Within HISS, an O vacancy with added NH near the interface of HfO2 on Si(001) (0.3 Å into the amorphous HfO2 from interface 1, the upper (001) face of Si against HfO2) (remark: one site in one model; one charge is only metastable; the passivant doesn't stay bonded at the defect; the same calculation in HSE06 missed its lab check) is found to have a transition level above valence band of Si (0/-2) of 1.79 eV. a near-interface V_O–H complex for HfO₂/SiO₂ on Si(001) in model 2 (depth 1.0 Å into a-SiO₂ above interface 1, the upper Si(001) face) was studied in HSE (remark: one site in one model; one charge is only metastable; this method missed its lab check), where its transition level above valence band of Si (0/-1) equals 1.29 eV. a near-interface Si vacancy at SiO₂ on Si(001) (model 3) (Δz = 3.4 Å into Si from interface 1, site with coordination 4 (all Si)) was studied in HSE (remark: one site in one model; a nearby site is lower; a lower state of another sort isn't counted; includes a wider rearrangement of the stack; this method missed its lab check), where its transition level above valence band of Si (0/-1) equals 0.91 eV, its transition level below conduction band of Si (0/-1) equals 0.21 eV, its transition level above valence band of amorphous SiO2 (0/-1) equals 4.33 eV and its transition level below conduction band of amorphous SiO2 (0/-1) equals 3.14 eV.